## bare Ta(110), ordered monolayer of the sulfonic acid C10H5F17O3S (R-SO3H → RSO3* + ½ H2, R = 1H,1H,2H,2H-perfluorodecyl), 3.26 molecules per nm², 1 per cell
rev-vdW-DF2 results
N_gauche in the tails: 0 per cell
mean number of adsorbate–substrate bonds: 3 per molecule
average O–Ta bond length (molecule–surface): 2.25 angstrom